First-principles data

Zr4CrFe3 [P4/mmm], on the lattice of Ti4CrFe3
functional: r2SCAN-L
DOS within ~0.2 eV of E<sub>F</sub>: 0.667 states/eV per atom

Nb<sub>8</sub>Cd [I4/mmm]
functional: r²SCAN
DOS within ~0.2 eV of E<sub>F</sub>: 0.995 states/eV per atom

MnAl6Ge2 [P-62m], on the lattice of MnAl6Si2
functional: r²SCAN
DOS within ~0.2 eV of E<sub>F</sub>: 0.269 states/eV per atom
Voigt–Reuss–Hill shear modulus: 61.17 GPa
Young's modulus E in the Hill approximation: 155.9 GPa
elastic stiffness coefficient c<sub>11</sub>: 208.7 GPa
elastic stiffness coefficient c<sub>12</sub>: 84.89 GPa
elastic stiffness coefficient c<sub>13</sub>: 76.55 GPa

TaIr [P4/nmm]
functional: PBEsol+SOC
DOS within ~0.2 eV of E<sub>F</sub>: 0.860 states/eV per atom

Fe<sub>3</sub>Co<sub>3</sub>Ni<sub>2</sub> [Immm]
functional: AM05
DOS within ~0.2 eV of E<sub>F</sub>: 0.706 states/eV per atom
spin polarization near the Fermi level: -55.69 %
maximum atom-resolved spin moment: 2.691 μ_B

Sc<sub>4</sub>AgMg<sub>2</sub>In [R-3m]
functional: SOGGA
DOS within ~0.2 eV of E<sub>F</sub>: 0.952 states/eV per atom

V4C2SnPb [P-6m2]
functional: AM05
remark: doubtful: the average over energy may be far from the value at the Fermi level itself, and can even change the other way
DOS within ~0.2 eV of E<sub>F</sub>: 0.678 states/eV per atom

LaFeSi [P4/nmm]
functional: r2SCAN+SOC
DOS within ~0.2 eV of E<sub>F</sub>: 0.918 states/eV per atom

Hf<sub>2</sub>S [P6<sub>3</sub>/mmc], strained +0.75% in shear between [0001] and [11-20]
functional: SOGGA
DOS within ~0.2 eV of E<sub>F</sub>: 0.442 states/eV per atom
elastic strain energy: 0.352 meV/atom
shear stress: 0.812 GPa

Co<sub>3</sub>Pt<sub>2</sub>Cu<sub>2</sub> [C2/m]
functional: HSE03
DOS within ~0.2 eV of E<sub>F</sub>: 0.353 states/eV per atom
spin polarization near the Fermi level: -39.08 %
maximum atom-resolved spin moment: 2.213 μ_B

ZrFe<sub>2</sub>B<sub>4</sub> [Immm]
functional: BEEF-vdW
DOS within ~0.2 eV of E<sub>F</sub>: 0.626 states/eV per atom
spin polarization near the Fermi level: -60.52 %
maximum atom-resolved spin moment: 1.230 μ_B

MgAgAs-type ErNiSb, +1% (110) biaxial strain
functional: PBEsol
DOS within ~0.2 eV of E<sub>F</sub>: 2.630 states/eV per atom
⟨v<sub>F</sub>⟩: 0.529 10⁵ m/s
spin polarization near the Fermi level: -92.46 %
maximum atom-resolved spin moment: 2.653 μ_B
elastic strain energy: 2.256 meV/atom
mean in-plane stress (negative in compression): 1.645 GPa